We ran r2SCAN+U on In2CrO5 in Pnma and found that its formation energy is -1.95 eV/atom.

We ran r2SCAN+U+rVV10 on Pb3TiO4 in P42/mbc, tetragonal and found that its formation energy is -1.52 eV/atom.

When Ca2MoCu in Pmma, orthorhombic is calculated with r²SCAN, the formation energy is 0.00 eV/atom.

We ran r²SCAN on Au2Si3Bi in Pmma, orthorhombic and found that its formation energy is 0.05 eV/atom.

We ran r2SCAN+U on Mn2O3 in C2/c and found that its formation energy is -1.98 eV/atom. In the lab, Mn2O3 (phase not stated) shows a formation enthalpy of -232 kcal/mol (298 K).

We ran r2SCAN+U on Na2Ni2(SO4)3 in C2/c, monoclinic and found that its formation energy is -1.72 eV/atom.

When SrCeEuYBi2Au2O12 in P1, triclinic is calculated with r²SCAN, the formation energy is -2.13 eV/atom.

We ran r2SCAN+U on TiTcO4 in P21212 and found that its formation energy is -2.51 eV/atom.

We ran r2SCAN+U on Fr2BiCu3F11 in Cm, monoclinic and found that its formation energy is -2.31 eV/atom.

We ran r²SCAN on Cs2Ba2Te3 in I4/mmm, tetragonal and found that its formation energy is -1.52 eV/atom.

When ScTaO3(SO4) in P1, triclinic is calculated with r2SCAN+rVV10, the formation energy is -2.67 eV/atom.

When Mn3InAl5 in Cmcm, orthorhombic is calculated with r²SCAN, the formation energy is -0.21 eV/atom.

We ran r²SCAN on MoNi4P in Pnma, orthorhombic and found that its formation energy is -0.25 eV/atom.

We ran r2SCAN+rVV10 on TiMnRuGa in F-43m, cubic and found that its formation energy is -0.50 eV/atom.

When TbTiVN4 in R3m is calculated with r²SCAN, the formation energy is -1.35 eV/atom.

We ran r²SCAN on GaAlBN3 in P21, monoclinic and found that its formation energy is -1.11 eV/atom.

We ran r²SCAN on Cr5B4 in P-4m2, tetragonal and found that its formation energy is -0.33 eV/atom.

When In2GeS5 in C2/m is calculated with r2SCAN+rVV10, the formation energy is -0.62 eV/atom.

We ran r²SCAN on Li2Zn3P2H2 in P212121 and found that its formation energy is -0.40 eV/atom.

We ran r²SCAN on FePt2 in I4/mmm, tetragonal and found that its formation energy is -0.31 eV/atom.

We ran HSEsol on Li2HgS2 in P-4m2, tetragonal and found that its formation energy is -0.95 eV/atom.

When FeInHf2O6 in Pca21 is calculated with r2SCAN+U, the formation energy is -2.89 eV/atom.

When NbCr2P2 in P-3, trigonal is calculated with r²SCAN, the formation energy is -0.24 eV/atom.

We ran r²SCAN on CaPd5C3 in P3, trigonal and found that its formation energy is -0.18 eV/atom.

When Ni2MoO5 in P-1, triclinic is calculated with r2SCAN+U, the formation energy is -1.57 eV/atom.

When HgIn2GeAs4 in I-42m is calculated with r²SCAN, the formation energy is -0.19 eV/atom.

We ran r²SCAN on LaAu3Al4 in P4/mmm, tetragonal and found that its formation energy is -0.70 eV/atom.

We ran HSE06+D3 on PtN2O7 in P-1, triclinic and found that its formation energy is -0.19 eV/atom.

When LaGeO2(PO4) in P21/c, monoclinic is calculated with r2SCAN+rVV10, the formation energy is -2.71 eV/atom.

We ran r²SCAN on Sr3Sc3Sb4 in C2/m, monoclinic and found that its formation energy is -1.10 eV/atom.

We ran r²SCAN on BeGa2GeN4 in P3m1, trigonal and found that its formation energy is -0.54 eV/atom.

When Fe2GeO5 in Pnnm, orthorhombic is calculated with HSE06, the formation energy is -1.74 eV/atom.